DFT results

Q: What does r²SCAN+rVV10 give for the band of the bend of OH bonded to Si (mixed with the motion of the slab's own bonds; Si-O stretch of OH bonded to Si; 2 modes per cell) at the reacting site before the step O-H* + Hf(MeCp)2Me(OMe) → O-Hf(MeCp)2(OMe)* + CH4 on α-cristobalite SiO2(101) with a single-silanol density of 4.9 nm⁻² (computational cell 1.6 nm² in area)?
A: The participation of the named motion in the band is 54 %.

Task: estimate the r²SCAN+rVV10 result for the band of the rock of CH3 bonded to Si (mixed with the antisymmetric Si-C stretch of CH3 bonded to Si; the 3rd highest in wavenumber of 3 such; 3 modes per cell) at the reacting site after the step Si-H* + SiMe3(NMe2) → Si-SiMe3* + HNMe2 on Si(100)-(2×1), with one H on each dimer atom (1.2 nm² cell) (remark: the product may have lower forms).
Answer: participation of the named motion in the band 67 %

Task: estimate the r²SCAN+rVV10 result for the band of the bend of NH bonded to three Al (the lower in wavenumber of 2 such; one mode per cell) at the reacting site after the step N-H* + MoO2Cl2 → N-MoO2Cl* + HCl on (NH2 + H)/AlN(10-10) at full coverage (one NH2 atop each surface Al, one H atop each surface N) (computational cell 0.9 nm² in area) (remark: the product may have lower forms).
Answer: participation of the named motion in the band 72 %

Q: What does r²SCAN+rVV10 give for the band of the wag of NH2 bonded to Hf and Si (mixed with the Si-N stretch of NH2 bonded to Hf and Si; the lower in wavenumber of 2 such; one mode per cell) at the reacting site after the step N-H* + Hf(OMe)4 → N-Hf(OMe)3* + MeOH on β-Si3N4(0001) functionalized with NH2 at 6.0/nm² and NH at 6.0/nm² (computational cell 1.5 nm² in area) (remark: the product may have lower forms)?
A: The participation of the named motion in the band is 55 %.

Q: What does r²SCAN+rVV10 give for the band of the torsion of OH bonded to Hf (one mode per cell) at the reacting site before the step O-H* + HfCl4 → O-HfCl3* + HCl on hydroxylated monoclinic HfO2(-111), with 2.3 terminal OH and 2.3 bridging OH per nm² (1.3 nm² cell)?
A: The participation of the named motion in the band is 64 %.

Task: estimate the r²SCAN+rVV10 result for the band of the rock of NH2 bonded to Ga (mixed with the rock of NH3 bonded to Ga; wag of NH2 bonded to Ga; the highest in wavenumber of 3 such; one mode per cell) on GaN(0001) with 0.75 ML NH2 and 0.25 ML NH3 on the top-layer Ga atoms (computational cell 1.0 nm² in area) (remark: the slab has an unscreened polarization field).
Answer: participation of the named motion in the band 46 %

Task: estimate the r²SCAN+rVV10 result for the band of the bend of OH bonded to two Al and Hf (mixed with the bend of OH bonded to two Al; the highest in wavenumber of 3 such; one mode per cell) at the reacting site after the step O-H* + Hf(OMe)4 → O-Hf(OMe)3* + MeOH on hydroxylated (0001) surface of α-Al2O3 at a bridging OH coverage of 15.3 nm⁻² (computational cell 1.4 nm² in area) (remark: the product may have lower forms).
Answer: participation of the named motion in the band 69 %